rev-vdW-DF2//r2SCAN+rVV10 gives TiCl4 adsorbed on bare W(110) (1.13 nm² cell) (remark: this method missed its lab check on desorption) a non-dissociative adsorption energy (negative if bound) of -3.39 eV.
ωB97M-V//r2SCAN+rVV10 predicts that bis(ethylcyclopentadienyl)ruthenium adsorbed on a full inhibitor layer of 2,2,6,6-tetramethyl-3,5-heptanedione (enol) (bound by Hthd + NH2* → C11H19O2* + NH3; 1.7 per nm²), less one molecule per cell, on a-Si₃N₄ with 4.3 NH₂/nm² and 4.3 NH/nm² (in-plane cell area 1.16 nm²) (remark: not checked against measurements; crowded by its periodic images; one patch of a glass that a learned potential made; the reference layer relaxed to a lower form; the slab has a lower form) has a non-dissociative adsorption energy (negative if bound) of -1.21 eV.
rev-vdW-DF2//r2SCAN+rVV10 predicts that MoCl5 adsorbed on a full inhibitor layer of dichlorodimethylsilane (bound by SiMe2Cl2 + H* → SiC2H6Cl* + HCl; 2.8 per nm²), less one molecule per cell, on amorphous SiO2 with 4.1 OH per nm² (1.45 nm² cell) (remark: not checked against measurements; one patch of a glass that a learned potential made; the slab has a lower form) has a non-dissociative adsorption energy (negative if bound) of -0.58 eV.
optB88-vdW//r2SCAN+rVV10 gives (dimethylamino)dimethyl(3,3,3-trifluoropropyl)silane adsorbed on clean Ru(0001) surface (in-plane cell area 1.01 nm²) (remark: not checked against measurements) a non-dissociative adsorption energy (negative if bound) of -1.36 eV.
r2SCAN+rVV10 gives bis(ethylcyclopentadienyl)ruthenium adsorbed on a full inhibitor layer of hexanethiol (bound by HexSH → C6H13S* + ½ H2; 6.1 per nm²), less one molecule per cell, on bare Cu(111) (1.48 nm² cell) (remark: not checked against measurements) a non-dissociative adsorption energy (negative if bound) of -0.67 eV.